Within PET-MAD (a learned potential), O2 with 1/2 ML coadsorbed O on a single-layer Cu film on Ru(0001) is found to have an activation barrier for dissociation of O2 of 0.00 eV and a dissociative adsorption energy of O2 of -1.45 eV.

Within PET-MAD (a learned potential), oxygen on Re_ML/Os/Ti(0001) is found to have an adsorption energy of oxygen at a coverage of 1/4 ML of -5.20 eV, a differential Ead of O (θ from 1/4 to 1/2 ML) of -4.99 eV, an oxygen adsorption energy for the coverage step from 1/2 to 1 ML of -4.19 eV and a perpendicular O vibrational frequency at 1/4 ML of 488 cm⁻¹.

O/Mo(110) (20 L O2 at 250 K) was studied in the mean of r2SCAN and BEEF-vdW, where its adsorption energy E_ads of the final O adatoms equals -3.22 eV and its average O adsorption energy equals -3.82 eV.

Within DFT (r2SCAN), Sn_Si at the a-Pt0.50Si0.50/Si contact (plane 4, site 1, 4 Si neighbours, sample 3) is found to have an added volume ΔV from the dopant of 7.18 Å³, a residual energy after dopant removal of 0.0022 eV and an absolute value of the volume change that persists after the dopant is removed of 0.052 Å³.

a-Ti0.50Si0.50/Si contact sample #6 with Si-site Se in the film (site #4, neighbors 6 × Ti, 1 × Si) was studied in a tunnelling model on HSE06 + spin-orbit coupling, where its log10(contact resistivity in ohm-cm²) equals -9.25.

Within hybrid DFT (HSE06), O hopping along O-Si⁴⁺-CH2(for O) in amorphous SiO2, model A (around 79: Si-O-Si 137° and 138°) is found to have a ΔE of the hop of -3.75 eV and a migration barrier height ΔEm of 1.81 eV.

B for Si in plane 5 (site 1, with 4 Si as neighbours) at a contact of amorphous Ti0.50Si0.50 on Si, sample 3 was studied in r2SCAN (VASP, relaxed, k points: 6), where its segregation energy ΔE_seg vs. bulk equals -0.727 eV, its electron Schottky barrier shift ΔφBn equals 0.883 eV and its added volume ΔV from the dopant equals -10.7 Å³.

Ga for Si in plane 5 (site 3, with 1 Ge and 3 Si as neighbours) at a contact of amorphous Ti0.50(Si,Ge)0.50 on Si0.5Ge0.5, wide sample 3 was studied in HSE06 + spin-orbit coupling, where its segregation energy ΔE_seg vs. bulk equals -0.235 eV and its electron Schottky barrier shift ΔφBn equals 0.407 eV.